First-principles data

the surface reaction TaI(a) → Ta(a) + I(a) over Si-terminated TaSi2(10-12) precovered by Si at 15.7 per nm² (1.53 nm² cell) was studied in rev-vdW-DF2 (remark: the surface itself rearranges; counts from the reactant's rearranged layer; the top may be too high, as its layer is in a higher form than the reactant's; the layer is metastable), where its Ta-I distance in the transition state (breaking bond) equals 3.92 Å, its magnitude of the transition state's imaginary frequency (rigid slab) equals 19 cm-1, its net Bader charge on the adsorbate in the transition state equals 0.37 e and its zero-point correction to the forward barrier equals 0.00 eV.